amorphous In-Ga mixed oxide with a molar In-to-Ga ratio of 1:1, In atom (with a share of the trapped electrons; neighbours O at 2.10, 2.16, 2.21 and 2.26 Å; nearest metal Ga at 2.53 Å; 4.94 Å from the defect) at interstitial H (charge -1; as a hydroxyl; nearest metals Ga at 2.6 Å, In at 2.6 Å, In at 2.6 Å, In at 2.7 Å and In at 3.2 Å) by DFT (r2SCAN) (remark: a learned potential made the glass; it may ionize in a larger cell; metals trap two of the electrons, and in HSE06 such forms are almost never as stable as charge +1) → ns(defect) − ns(no defect) within the same atom's sphere 0.12